Simulation summary

BaCaTi₂O₆ (R3, No. 146) | RPA@r²SCAN | E_mix (ref. CaTiO₃ and BaTiO₃, both R-3): 6.174 meV per atom